{"compound": "La2ThRe2N6", "space_group": "I4/mmm", "method": "DFT (r2SCAN)", "reflectance dip wavelength [nm]": 580, "reflectivity at the bottom of the spectral dip [%]": 27}
{"compound": "CaHf2ZrN4", "space_group": "Imma", "method": "DFT (r2SCAN)", "reflectance dip wavelength [nm]": 480, "reflectivity at the bottom of the spectral dip [%]": 4}
{"compound": "Ag₂Pt₂O₇", "space_group": "Fd3̄m", "method": "DFT (r2SCAN)", "reflectance dip wavelength [nm]": 480, "reflectivity at the bottom of the spectral dip [%]": 17}
{"compound": "Fe₅Co", "space_group": "P4/mmm", "method": "DFT (r2SCAN)", "reflectance dip wavelength [nm]": 440, "reflectivity at the bottom of the spectral dip [%]": 49}
{"compound": "Sc₅Ru₄Au", "space_group": "P4/mmm", "method": "DFT (r2SCAN)", "reflectance dip wavelength [nm]": 610, "reflectivity at the bottom of the spectral dip [%]": 41}
{"compound": "Y₆NiRh₅", "space_group": "Cmmm", "method": "DFT (r2SCAN)", "reflectance dip wavelength [nm]": 500, "reflectivity at the bottom of the spectral dip [%]": 34}
{"compound": "Zr₂FeZn", "space_group": "P4/mmm", "method": "DFT (r2SCAN)", "reflectance dip wavelength [nm]": 570, "reflectivity at the bottom of the spectral dip [%]": 47}
{"compound": "La2Mg2Co", "space_group": "P4/mmm", "method": "DFT (r2SCAN)", "reflectance dip wavelength [nm]": 450, "reflectivity at the bottom of the spectral dip [%]": 45}